Calculated properties

DFT (r2SCAN) predicts that the point defect Co_{La} in hexagonal La₂O₃ (P-3m1) has a shortest Co–O bond length, q = +4 of 1.78 Å, a Δr(Co) from the lattice site, q = +4 of 0.77 Å, a shortest Co–O bond length, q = +3 of 1.79 Å, a Δr(Co) from the lattice site, q = +3 of 0.76 Å, a shortest Co–O bond length, q = +1 of 1.79 Å and a Δr(Co) from the lattice site, q = +1 of 0.82 Å.